Computed values

formula & space group & system & theory & remark & result \\
\hline
bare α-Al2O3(0001) & - & ordered monolayer of the carboxylic acid C19H38O2 (R-COOH → RCOO* + H*, R = octadecyl, H* on a surface anion) & BEEF-vdW on rev-vdW-DF2 geometries & not checked against measurements; a small difference, which magnifies errors; at one density or more, a surface atom has sunk, which raises the work function, and another form may be as low & reaction energy per added molecule (on going from 2.56 to 3.41 per nm², negative if favourable) -4.2 eV \\
amorphous SiO$_{2}$ surface with an OH density of 4.1 nm⁻² & - & reaction O-H* + HfCp2Cl2 → O-Hf(C5H5)2Cl* + HCl (HfCp2Cl2 = dichlorobis(cyclopentadienyl)hafnium), 1.45 nm² cell & HSE06-D3(BJ)//r2SCAN+rVV10 & r2SCAN+rVV10 missed its lab check on barriers; a lower path may exist; one patch of a glass that a learned potential made; the slab has a lower form & transition-state energy (relative to the separated reactants) -0.47 eV \\
reaction Zn(Me-amd)(C2H5)* → Zn(C2H5)* + Me-amd* on Ru(0001) & - & Me-amd: N,N'-dimethylacetamidinate & harmonic transition-state theory on RPBE//rev-vdW-DF2 & no saddle, as the path falls straight to the products; a reactant or product has no intact minimum & log10 of the backward rate constant in s⁻¹ (300 °C, per site at unit coverages) 6.0 \\
h-BN-like bulk AlN (layers kept flat) with 16.7 cat.% Y filling consecutive basal planes one at a time & - & stress-free, Al40Y8N48 cell & PBEsol & not checked against measurements & energy relative to the wurtzite phase 193.5 meV per formula unit \\
silver atom in place of scandium at the Σ5 [001](210) symmetric tilt grain boundary in L12 Al$_{3}$Sc & - & one solute atom per 1.12 nm² & PBEsol & not checked against measurements & Rice-Wang change in the work of separation per solute atom (negative if embrittling) (solute left where the cleavage finds it) 0.04 eV \\
decomposition of chemisorbed or physisorbed N$_{2}$H$_{4}$ to surface-bound NH$_{2}$NH and H on N/Ti-terminated TiN(100) & - & - & optB88-vdW//rev-vdW-DF2 & the same calculation in rev-vdW-DF2 missed its lab check & activation barrier from the adsorbed reactant 0.73 eV; energy of the transition state relative to the gas-phase reactant -0.40 eV \\
CH$_{3}$C(CH)(CH$_{3}$)NH$_{2}$(a) → CH$_{3}$C(CH)CH$_{3}$(a) + NH$_{2}$(a) on the copper (111) surface & - & - & r2SCAN+rVV10//rev-vdW-DF2 & not checked against measurements & reaction energy (each species adsorbed separately) 0.05 eV \\
wurtzite-type GaN with charge-balanced vacancy concentrations of 2.08% on the cation sublattice and 2.08% on the N sublattice & - & stress-free, Ga47N47 cell, single domain & r2SCAN+rVV10 & - & elastic constant C11 332 GPa; elastic constant C12 126 GPa; elastic constant C13 91 GPa; elastic constant C33 364 GPa; elastic constant C44 87 GPa \\
gas-phase reaction e + FeF(CO)$_{2}$ → Fe(CO)$_{2}$ + F⁺ + 2e & - & - & r2SCAN-D4//ωB97X-D3(BJ) & not checked against measurements; the double hybrid and the other functionals disagree; a ground state's spin is unsure & thermochemical threshold energy at 0 K 22.78 eV \\
(111) surface of silicon with every outermost atom terminated by a single hydrogen atom & - & etch step (*Si)GeF3 + HF(g) → *SiH + GeF4(g) (HF breaking the last Ge-Si back bond), 1.15 nm² cell & HSE06-D3(BJ)//r2SCAN+rVV10 with a CCSD(T) cluster correction & r2SCAN+rVV10 missed its lab check on barriers; a lower path may exist & activation barrier (from the adsorbed state) 2.46 eV; transition-state energy (relative to the separated reactants) 2.17 eV; reverse barrier (from the adsorbed products) 2.03 eV \\
fluorinated silica glass (SiOF) at 7 at.% F (simulated as Si$_{36}$F$_{8}$O$_{68}$) & - & one Ar atom, at one cell's bottleneck, in a ring of 8 Si and 8 O atoms, centred 1.76 Å from the nearest atom of the undisturbed glass, closest contact Ar to F 2.62 Å & r2SCAN+rVV10 & not checked against measurements; the glass is a bond-switching model & barrier to permeation (highest point of the easiest path through the glass, relative to the free gas) 0.94 eV; barrier to diffusion (highest point of the easiest path through the glass, relative to the lowest site) 1.20 eV; zero-point correction to the barrier to permeation 0.02 eV \\
amorphous indium gallium zinc oxide with an atomic ratio of In:Ga:Zn = 3:1:2 & - & 24 Zn atoms, defect-free, quenched sample 5 & r²SCAN & such values missed their lab check; a learned potential made the glass & mean size of the quadrupole coupling C_Q of ⁶⁷Zn (over all) 19.5 MHz; mean size of the quadrupole coupling C_Q of ⁶⁷Zn (over the 20 bonded to 4 O) 20.9 MHz; mean size of the quadrupole coupling C_Q of ⁶⁷Zn (over the 3 bonded to 5 O) 11.4 MHz \\
surface reaction cyclo[CH$_{2}$CH$_{2}$CH$_{2}$CH$_{2}$CH$_{2}$CH$_{2}$](ads) → cyclo[CH$_{2}$CH$_{2}$CH$_{2}$CH$_{2}$CH$_{2}$CH](ads) + H(ads) on Mo(111) & - & - & harmonic transition-state theory on optB88-vdW//rev-vdW-DF2 & the same calculation in rev-vdW-DF2 missed its lab check on barriers & log10 of the forward rate constant in s⁻¹ (200 °C) 7.4; log10 of the forward rate constant in s⁻¹ (300 °C) 8.3; log10 of the forward rate constant in s⁻¹ (400 °C) 8.9; log10 of the backward rate constant in s⁻¹ (300 °C, per site at unit coverages) 6.2; log10 of the reaction probability per collision from the gas (300 °C) -1.1 \\
bare amorphous InGaZnO4 & - & F atom (bonded to 2 Zn of the surface) of reacted F2 (split into F (on Ga and Zn) and F (on Zn)), coverage 0.86 per nm² & HSE06 ΔSCF on r2SCAN+rVV10 geometries & its lab check passed, but had no case like this; one small patch, and a learned potential made the glass; other products may be lower & core-level F 1s binding energy (from the vacuum level of the adsorbate-free surface, calibrated to one measured line) 690.13 eV \\
the aqueous cleavage of the In-O bond of In(OH)2(H2O)-OIn(OH)2(H2O) (a cluster model of In2O3) by acid hydrolysis with H3O⁺ & - & 3 further explicit waters, etchant at 1 mol/L, hydrolysis & LC-ωPBE-D3(BJ)/SMD//B3LYP-D4 & this method missed its lab check; the change with temperature is unreliable; the metal has fewer neighbors than in many solids, so may react far more easily than its film; the metal may hold too few waters; ωB97M-V's barriers on metals are below measured ones; forms with a further bridge, which can be much lower, were left out & log10 of the Eyring rate per bond in s⁻¹ (80 °C, 1 mol/L of etchant) 5.5; log10 of the Eyring rate per bond in s⁻¹ (160 °C, 1 mol/L of etchant) 6.8 \\
an O vacancy in amorphous In-Ga-Zn oxide (In:Ga:Zn = 5:1:6) & - & 162-atom sample no. 7 & DD-PBE0 + transition-state theory with r2SCAN prefactors & a learned potential made the glass; not checked against measurements; the highest saddle's energy is only estimated; corrected for the glass's own relaxation & log10 of the defect's diffusivity in cm²/s (charge +2, at 100 °C) -19.1; log10 of the defect's diffusivity in cm²/s (charge +2, at 200 °C) -15.3; log10 of the defect's diffusivity in cm²/s (charge +2, at 300 °C) -12.9; log10 of the defect's diffusivity in cm²/s (charge +2, at 400 °C) -11.2 \\
bixbyite yttrium oxide & - & interstitial Zn (Zn$_\text{i}$) & HSE06 & the guest may have taken a host atom's site & distance from the Zn atom to its nearest neighbour, O (charge -2) 2.33 Å \\
bare Rh(111) & - & surface Rh atom (bonded to 9 Rh, and to O of the adsorbate; 0.1 Å above the adsorbate-free surface's top heavy atom; one of 2 alike) beside intact adsorbed HCHO, coverage 1.01 per nm² & r2SCAN+rVV10 & - & shortest bond length Rh-Rh 2.65 Å; longest bond length Rh-Rh 2.74 Å; bond length Rh-O (to the adsorbate) 2.12 Å \\
SiMe3Cl adsorbed on bare β-Si3N4(0001) & - & coverage 0.67 per nm², reacted: split into SiC3H8 (on N and Si), H (on N) and Cl (on Si), 1 Si-Cl and 1 C-H bonds opened & r2SCAN+rVV10 & not checked against measurements; the surface is metastable, as it has a lower form; other products may be lower & reactive adsorption energy from the gas (negative if exothermic) -4.72 eV \\
carbon replacing one silicon atom in the topmost atomic plane of the cobalt/silicon-terminated (100) surface of CoSi & - & - & BEEF-vdW on rescaled rev-vdW-DF2 geometries & the same calculation in rev-vdW-DF2 missed its lab check on pure metals; the clean slab may be magnetic & substitution energy (C taken from gaseous CH4 minus 2 H2, Si returned to solid Si) 3.65 eV \\
rutile titanium dioxide & No. 136 & Al replacing Ti (Al$_\text{Ti}$) & r²SCAN & this charge state isn't settled & distance from the Al atom to its nearest neighbour, O (charge +1) 1.80 Å; displacement of the Al atom from the lattice site (charge +1) 0.23 Å \\
monoclinic hafnium oxide & No. 14 & N–N defect pair (N$_\text{i}$–N$_\text{i}$), charge -1, spin 1/2, about Ci symmetry, nucleus: N with 1 N at 1.16 Å and 3 Hf at 2.12 to 2.82 Å, part of the defect and with the most spin, mean of 2 alike & r2SCAN on HSE06 geometries & - & quadrupole coupling eQVzz/h of ¹⁴N 3.53 MHz; net spin on the atom (in its Voronoi cell) 0.346 electrons \\
one W atom on free-standing monolayer 1H-WSe2 with one W vacancy & - & where it lands from above & r2SCAN+rVV10 & - & Bader charge of W 1.18 e; Hirshfeld moment of W 0.00 μB; net spin moment 0 μB; shortest W-Se distance 2.53 Å; shortest W-W distance 3.30 Å \\
gas-phase reaction TiCp2(OiPr)2 → TiCp2(OH)(OiPr) + propene & - & - & ωB97M(2)//PBE0-D3(BJ) & not checked against measurements & activation enthalpy at 298 K (one step) 253.9 kJ/mol \\